SrMn4O7 in C2/c, No. 15 was studied in PBE+U, where its E_f equals -2.07 eV atom⁻¹.